AgPd2Pt (P4/mmm, #123) | N12 | C13: 146.5 GPa | C33: 216.3 GPa | C44: 75.42 GPa | Hill-averaged Poisson ratio: 0.357 | polycrystalline longitudinal elastic wave velocity v_l: 4.199 km/s | transverse acoustic velocity v_T in polycrystalline form: 1.981 km/s
AgRhS2 (R-3m, #166) | PBEsol | C13: 82.70 GPa | C33: 264.2 GPa | C44: 10.15 GPa | Hill-averaged Poisson ratio: 0.387